Computed values

[r²SCAN+rVV10] OH-terminated amorphous SiO2 (4.1 OH nm⁻²), reaction [C2H3O2]* + Mo(NMe2)4 → NMe2* + [C2H3O2]Mo(NMe2)3 (Mo(NMe2)4 = tetrakis(dimethylamido)molybdenum) at a full inhibitor layer of acetic acid (bound by AcOH + OH* → C2H3O2* + H2O; 3.4 per nm²), 1.45 nm² cell (remark: an unconfirmed saddle; one patch of a glass that a learned potential made; the slab has a lower form): Bader charge of the reacting Si atom at the transition state = 3.27 e, Bader charge of the reacting O atom at the transition state = -1.34 e, Bader charge of the reacting Mo atom at the transition state = 1.92 e, Bader charge of the reacting N atom at the transition state = -1.48 e